Simulation summary

When a Cl atom (bonded to Mo) of intact adsorbed MoO2Cl2 on p(2×2) asymmetric-dimer reconstruction of clean Si(100) (adsorbate coverage of 0.85 per nm²) is calculated with PBEsol ΔSCF on r2SCAN+rVV10 geometries (remark: not checked against measurements; at best metastable, as a reacted form is lower; less sure, as electrons probably drifted into a level that the hole pulls down), the core-level Cl 2p3/2 binding-energy shift (relative to Cl bonded to Mo in gaseous MoO2Cl2) is -2.67 eV.

When an ordered monolayer of the thiol C11H24OS (R-SH → RS* + ½ H2, R = 11-hydroxyundecyl) on unmodified tantalum (110) is calculated with BEEF-vdW on rev-vdW-DF2 geometries (remark: this kind of calculation missed its lab check), the packing density with the lowest energy per molecule (out of 3.72, 4.35 and 5.21) is 4.35 molecules/nm².

We ran r2SCAN ΔSCF on an O atom (neighbours Zn at 1.87 Å (which has 4 O), Ga at 1.93 Å (5 O), In at 2.11 Å (5 O); 2.56 Å from the defect) at interstitial H (charge -1; as H on metal; nearest metals In at 1.8 Å, In at 2.1 Å, In at 2.8 Å, Ga at 3.1 Å and In at 3.2 Å) in non-crystalline In–Ga–Zn oxide with [In]:[Ga]:[Zn] = 2:1:1 (remark: not checked against measurements; a learned potential made the glass; usually not the lowest form at this charge; without the cell's charged background, about 0.2 eV higher per unit of positive charge) and found that its core-level O 1s binding-energy shift (relative to its element's mean in the defect-free film) is -0.44 eV.

We ran optB88-vdW on rev-vdW-DF2 geometries on an ordered monolayer of the alkyne C6H10 (Ge-H* + R-C≡CH → Ge-CH=CHR*, R = butyl) on H-capped Ge(111) (every first-layer Ge bearing a single H) (areal density 4.81 nm⁻², 2-molecule supercell) (remark: not checked against measurements) and found that its reaction energy per molecule (from the uncoated surface and the gas, negative if favourable) is -2.37 eV.